LaYBC2 (I4mm), neutral vacant La site, 25-atom supercell by PBEsol -> N(E) within ~0.4 eV of EF 0.256 states/eV per atom
ScAu4 (C2/m), neutral vacant Sc site, Sc-rich limit, 30-atom supercell by r2SCAN -> defect formation energy 3.7 eV
V11Ru (C2/m) by BEEF-vdW -> N(E) within ~0.4 eV of EF 1.343 states/eV per atom
MgYZn (P-62m) by PET-OMAD-S (machine-learned potential) -> heat of formation -0.3 eV per atom
Ti3Nb2Ge3 (P63/mcm), neutral Nb on the Ti site, 32-atom supercell by r2SCAN -> N(E) within ~0.4 eV of EF 0.687 states/eV per atom
MgCd3S3Se (P3m1), (11-20)-oriented surface, slab thickness = 8.3 Å by LDA -> ionisation energy 6.2 eV
Zr2TiZn3 (P4/mmm), (101)-oriented surface, slab thickness = 6.1 Å by r2SCAN -> WF 3.8 eV
YPd2Al3 (P6/mmm), Ni at the Al position, 1/18 substitution by HSE06 -> N(E) within ~0.4 eV of EF 0.371 states/eV per atom
SrIr2Si2, thin (100)-oriented layer, approximately 8 Å thick, indexed in the ordered unit cell, with Ni on the outermost Ir sites by HSE06 -> WF 3.8 eV
Mg3Y3IrCuZn (P3), neutral interstitial C atom, 27-atom host supercell, chemical potentials taken from the elemental phases by BEEF-vdW (remark: doubtful: it includes the strain energy of another functional's geometry) -> defect formation energy 0.8 eV
Ir4Co (I4/m) by PBEsol -> C13 232.2 GPa, C33 524.7 GPa, C44 254.4 GPa, largest local magnetic moment (spin contribution) 1.129 μB, Poisson's ratio νH in the Hill approximation 0.243, aggregate compressional wave velocity VP 5.494 km/s
Y8Pt3PSe4 (R-3m) by PBEsol -> N(E) within ~0.4 eV of EF 0.627 states/eV per atom
Ba2PdPH (P21/m), (010)-oriented surface, slab thickness = 4.4 Å by HSE06 -> ionisation energy 3.1 eV
K4BaU3O12 (Im-3m), Nb at the U position, 1/6 substitution by PBEsol (remark: doubtful) -> net magnetic moment of the simulation cell (spin only) 1 μB
MgZnSi2O6 (C2/c), (001)-oriented surface, slab thickness = 5.0 Å by PBEsol -> surface formation energy 1.2 J/m²
Pb4SnS4Se (Cm) by HSE06 -> mean atomic volume 27 A^3/atom